an O vacancy with added F near the interface of orthorhombic Hf0.5Zr0.5O2(100) on amorphous Al2O3, 0.7 Å into the amorphous Al2O3 from interface 1
functional: r²SCAN
remark: one site in one model; shallow levels aren't counted
stable charge across the gap of orthorhombic Hf0.5Zr0.5O2: 1 e